Computed values

Crystal; Symmetry; Theory; Result
InIrO₄; I4₁md; PBEsol; "single-crystal elastic constant C33 395.1 GPa; single-crystal elastic constant C44 76.61 GPa; Hill-averaged Poisson ratio 0.383; speed of sound (longitudinal, polycrystalline) 5.657 km/s; transverse sound velocity v_t of the polycrystalline aggregate 2.462 km/s; elastic-constant Debye temperature T_D 364.2 K"
K3ScTa2O9; P-3m1; PBEsol; "single-crystal elastic constant C33 236.8 GPa; single-crystal elastic constant C44 106.5 GPa; Hill-averaged Poisson ratio 0.260"
Sn₃RuY; I4mm; PBEsol; "single-crystal elastic constant C33 126.4 GPa; single-crystal elastic constant C44 6.14 GPa; Hill-averaged Poisson ratio 0.420; speed of sound (longitudinal, polycrystalline) 3.765 km/s; transverse sound velocity v_t of the polycrystalline aggregate 1.398 km/s; elastic-constant Debye temperature T_D 164.3 K"
ZnHgMg₂Se₄; I4̄2m; PBEsol; "single-crystal elastic constant C33 64.31 GPa; single-crystal elastic constant C44 23.72 GPa; Hill-averaged Poisson ratio 0.352; speed of sound (longitudinal, polycrystalline) 3.855 km/s; transverse sound velocity v_t of the polycrystalline aggregate 1.842 km/s; elastic-constant Debye temperature T_D 208.8 K"
Sn₂InLa₆; P6̄2m; PBEsol; "single-crystal elastic constant C33 51.25 GPa; single-crystal elastic constant C44 16.12 GPa; Hill-averaged Poisson ratio 0.365; speed of sound (longitudinal, polycrystalline) 3.118 km/s; transverse sound velocity v_t of the polycrystalline aggregate 1.435 km/s; elastic-constant Debye temperature T_D 151.7 K"
BaSrRh6Zn4; P6/mmm; PBEsol; "single-crystal elastic constant C33 233.4 GPa; single-crystal elastic constant C44 59.50 GPa; highest Γ-point phonon frequency of the simulation cell 287.5 cm⁻¹; enthalpy of mixing ΔH_mix from the P6/mmm end members SrRh₃Zn₂ and BaRh₃Zn₂ 3.195 meV per atom; Hill-averaged Poisson ratio 0.320; speed of sound (longitudinal, polycrystalline) 4.735 km/s"
Zr₃Ge₂; P4/mbm; HSE06; "single-crystal elastic constant C33 203.7 GPa; single-crystal elastic constant C44 106.0 GPa; Hill-averaged Poisson ratio 0.222"
Cu₄Ag₂Pt; R3m; PBEsol; "single-crystal elastic constant C33 242.5 GPa; single-crystal elastic constant C44 40.76 GPa; Hill-averaged Poisson ratio 0.361; speed of sound (longitudinal, polycrystalline) 4.442 km/s; transverse sound velocity v_t of the polycrystalline aggregate 2.074 km/s; elastic-constant Debye temperature T_D 291.5 K"
Rh₂LaB₂N; I4/mmm; PBEsol; "single-crystal elastic constant C33 349.2 GPa; single-crystal elastic constant C44 75.80 GPa; Hill-averaged Poisson ratio 0.320; speed of sound (longitudinal, polycrystalline) 6.270 km/s; transverse sound velocity v_t of the polycrystalline aggregate 3.228 km/s; elastic-constant Debye temperature T_D 465.8 K"
Ir₃Ti₄; P6₃/m; PBEsol; "single-crystal elastic constant C33 354.2 GPa; single-crystal elastic constant C44 64.01 GPa; Hill-averaged Poisson ratio 0.338; speed of sound (longitudinal, polycrystalline) 4.944 km/s; transverse sound velocity v_t of the polycrystalline aggregate 2.444 km/s; elastic-constant Debye temperature T_D 329.9 K"
InBaLiCl₆; P312; PBEsol; "single-crystal elastic constant C33 33.90 GPa; single-crystal elastic constant C44 14.74 GPa; Hill-averaged Poisson ratio 0.335; speed of sound (longitudinal, polycrystalline) 3.527 km/s; transverse sound velocity v_t of the polycrystalline aggregate 1.756 km/s; elastic-constant Debye temperature T_D 194.8 K"
Al₃Ga₂RuSc₃; P6̄2m; PBEsol; "single-crystal elastic constant C33 183.0 GPa; single-crystal elastic constant C44 86.57 GPa; Hill-averaged Poisson ratio 0.237; speed of sound (longitudinal, polycrystalline) 6.349 km/s; transverse sound velocity v_t of the polycrystalline aggregate 3.727 km/s; elastic-constant Debye temperature T_D 475.8 K"